As measured, CsGeTaS5 (triclinic) has a band gap of 1.99 eV.
Q: What does hybrid DFT (HSE06) give for CsGeTaS5 [P-1, no. 2]?
A: The theoretical E_gap is 1.87 eV.

Task: estimate the hybrid DFT (HSE06) result for the (110) surface of BaVS3 [C222_1, no. 20] (22.9 Å film).
Answer: theoretical E_gap 1.36 eV

Task: estimate the hybrid DFT (HSE06) result for the (001) surface of Mg5In6Al [Immm, no. 71] (13.6 Å film).
Answer: theoretical E_gap 0.00 eV

Q: What does DFT (r2SCAN) give for the (100) surface of BaMgAg2In [I-4m2, no. 119] (9.0 Å film)?
A: The theoretical E_gap is 0.00 eV.

Task: estimate the DFT-PBEsol result for anti-K2NiF4-type Sr4Sb2O.
Answer: theoretical E_gap 0.86 eV

Q: What does r²SCAN-L give for an ultrathin sheet of HfZrSnSe6 [R3, no. 146] (1 layer)?
A: The theoretical E_gap is 0.43 eV.

Q: What does r²SCAN+SOC give for the (110) surface of LaYAgCu [F-43m, no. 216] (10.2 Å film)?
A: The theoretical E_gap is 0.00 eV.

Measurements on Au0.5Pt0.5 (alloy) find a band gap of 0 eV (metallic, no gap).
Q: What does MVS give for PtAu [P6_3/mmc, no. 194]?
A: The theoretical E_gap is 0.00 eV.

Q: What does hybrid DFT (HSE06) give for W6Se3S [Amm2, no. 38]?
A: The theoretical E_gap is 0.00 eV.

Task: estimate the BLYP result for the (11-20) surface of AgCuAl3 [P-3m1, no. 164] (8.4 Å film).
Answer: theoretical E_gap 0.00 eV

Q: What does DFT-PBEsol give for the (110) surface of Hf2RuZn [P4/mmm, no. 123] (9.1 Å film)?
A: The theoretical E_gap is 0.00 eV.

Q: What does r²SCAN+SOC give for the (110) surface of Sc5Pd4Au [P4/mmm, no. 123] (9.2 Å film)?
A: The theoretical E_gap is 0.00 eV.

Q: What does HISS give for Cr3OsS4 [P-1, no. 2]?
A: The theoretical E_gap is 0.00 eV.

Q: What does DFT-PBEsol give for the (100) surface of Hg2SiS4 [I-42m] (8.7 Å film)?
A: The theoretical E_gap is 1.74 eV.

Q: What does hybrid DFT (HSE06) give for MnFe2Ga [Immm, no. 71]?
A: The theoretical E_gap is 0.00 eV.

Q: What does DFT-PBEsol give for the (10-10) surface of La3CSb [P63/mmc] (18.1 Å film)?
A: The theoretical E_gap is 0.00 eV.

Task: estimate the HISS result for a thin (101)-oriented layer of MgZr2Au3 (about 12 Å thick ({301} on the underlying tetragonal axes), with Hg for the outermost Au).
Answer: theoretical E_gap 0.00 eV

Q: What does SOGGA give for Ti5ZnSb2 [I4/mcm, no. 140]?
A: The theoretical E_gap is 0.00 eV.

Task: estimate the hybrid DFT (HSE06) result for a thin (100)-oriented layer of SrS3 (about 13 Å thick).
Answer: theoretical E_gap 2.34 eV

Task: estimate the hybrid DFT (HSE06) result for a thin (110)-oriented layer of Pb3SnSe4 (about 12 Å thick ({100} on the underlying cubic axes), with Ge for the outermost Sn).
Answer: theoretical E_gap 1.32 eV

Task: estimate the rMS-RPBEl result for MoWPt4Ni3 [Cm].
Answer: theoretical E_gap 0.00 eV

Task: estimate the DFT-PBEsol result for a thin (010)-oriented layer of W2Ga2Al7 (about 12 Å thick (on the ordered crystal's own axes), with Cd for the outermost Ga).
Answer: theoretical E_gap 0.00 eV

Task: estimate the hybrid DFT (HSE06) result for a thin (001)-oriented layer of Mn2Zn5 (about 10 Å thick ({11-23} on the underlying hexagonal axes), with Cr for the outermost Mn).
Answer: theoretical E_gap 0.00 eV

Task: estimate the hybrid DFT (HSE06) result for the (11-20) surface of SrHOBr [P6_3mc, no. 186] (8.3 Å film).
Answer: theoretical E_gap 5.46 eV